At the rev-vdW-DF2 level, the band of the Si-O stretch of OH bonded to Si (mixed with the bend of OH bonded to Si; motion of the slab's own bonds; the higher in wavenumber of 2 such; 2 modes per cell) at the reacting site after the step O-H* + SiMe3(OMe) → O-SiMe2(OMe)* + CH4 on hydroxylated α-cristobalite SiO₂(101) (single silanols, 4.9 OH/nm²) (in-plane cell area of 1.6 nm²) (remark: not checked against measurements; the product may have lower forms) shows an IR intensity per cell with the field normal to the surface of 7.7 km/mol.